First-principles data

reduced-density amorphous InGaZnO4 (ρ = 5.53 g cm⁻³), O atom (bonded to 1 In and 2 Zn; 3.51 Å from the defect) at an O vacancy (charge +2; the missing O was bonded to 1 Ga and 3 Zn; nearest metals Ga at 2.3 Å, Zn at 2.6 Å, Zn at 3.1 Å, Zn at 3.5 Å and Ga at 3.6 Å) by DFT (r2SCAN) (remark: not checked against measurements; a learned potential made the glass; without the cell's charged background, about 0.2 eV higher per unit of positive charge; with the core hole its sign may differ) → initial-state O 1s core-level binding energy shift relative to the O average in the defect-free film -0.50 eV, initial-state chemical shift of the O 1s XPS binding energy from the same atom's defect-free value 0.21 eV
amorphous multicomponent oxide with In, Ga and Zn cations in a mole ratio of 1:1:2, O atom (bonded to 1 In and 3 Zn at 1.94 to 2.21 Å), pristine structure from quench run 4 by DFT (r2SCAN) (remark: such values missed their lab check; a learned potential made the glass) → ¹⁷O quadrupole coupling C_Q (eQV_zz/h) 1.60 MHz, quadrupole asymmetry parameter η 0.53
CoF2 adsorbed on Co/Si-terminated CoSi(100) by rev-vdW-DF2 (remark: this method missed its lab check on binding energies; some starts fell apart, so it may be short-lived) → harmonic Gibbs free energy of adsorption at 10 Pa and 200 °C -1.78 eV, harmonic Gibbs free energy of adsorption at 10 Pa and 300 °C -1.51 eV, harmonic Gibbs free energy of adsorption at 10 Pa and 400 °C -1.25 eV
α-cristobalite SiO2(101) with 4.9 Q3 silanols (single Si-OH) per nm², reaction O-AlMe2* + H → O-AlMe(CH2)* + H2 (hydrogen abstraction by a radical; following O-H* + AlMe3 → O-AlMe2* + CH4; the grafted Al is bonded to one O and one OH of the surface), 1.63 nm² surface cell by ωB97M-V//r2SCAN+rVV10 (remark: not checked against measurements) → activation barrier relative to the adsorbed state 0.33 eV, transition state energy with respect to the isolated reactants 0.40 eV, reverse reaction barrier relative to the adsorbed product state 0.60 eV, overall activation energy, largest rise from any state to a later one, with desorption included 0.40 eV
La-doped layered hexagonal Al0.83Sc0.17N (16.7% of cation sites, layers held flat), fully relaxed Al32Sc8La8N48 supercell, one special quasi-random structure by r2SCAN+rVV10 → N effective coordination number 3.6, average first-shell bond length of N 1.993 angstrom
Cl2 on the TiN(111) surface passivated by a complete layer of NH where the next N layer would be, coverage 1.08 per nm², reacted: split into 2 × Cl (on Ti), 1 Cl-Cl bond opened by RPBE (remark: not checked against measurements; an idealized termination) → E_ads for reactive adsorption from the gas phase (negative if exothermic) -2.61 eV
the reaction BBB* → B2* + B* on Ir(111) by rev-vdW-DF2 → d(B–B) at the saddle point for the bond being cleaved 2.18 angstrom, absolute value of the transition-state imaginary frequency, frozen slab 294 1/cm, net Bader charge of the adsorbate at the transition state 0.79 e, zero-point energy contribution to the forward activation barrier -0.03 eV
gas-phase dissociative electron attachment e⁻ + RuCpEt(CO)2 → RuEt(CO)2⁻ + Cp by r2SCAN-D4//ωB97X-D3(BJ) (remark: not checked against measurements) → thermodynamic threshold (T = 0 K) 1.87 eV